DFT results

Cu₂CaSe₂ in C2/m was studied in r2SCAN meta-GGA, where its V/N equals 19.5 Å³/atom. AuIrHf₄ in P4/mmm was studied in DFT-LDA, where its V/N equals 18.6 Å³/atom. InPd in Pm3̄m (ε_biax = +2% in the (111) plane) was studied in DFT (PBEsol), where its V/N equals 17.5 Å³/atom. Pt₂WSe₄Te₂ in C2/m was studied in optPBE-vdW, where its V/N equals 24.5 Å³/atom. Within PET-MAD-S 1.6 (machine-learned potential), AlBNSb in Pmm2 is found to have a V/N of 14.6 Å³/atom. Within MS-B86bl, AlTa in P2₁/m is found to have a V/N of 16.6 Å³/atom. Ru₂GeZn in P4/mmm was studied in DFT (PBEsol), where its V/N equals 13.3 Å³/atom. Within HSE06 hybrid DFT, In₄AlP₄Bi in Imm2 is found to have a V/N of 26.6 Å³/atom.